Simulation summary

Within r2SCAN+rVV10, orthorhombic CsCuNpTe3 (#63) is found to have a ΔEf of -1.0 eV atom⁻¹.